| compound | space group | system | functional | density of states within about 0.2 eV of the Fermi energy [states/eV per atom] |
|---|---|---|---|---|
| HfPtNiIn intermetallic | F-43m, No. 216 | (110) face, 4.5 Å film | DFT-PBEsol | 0.810 |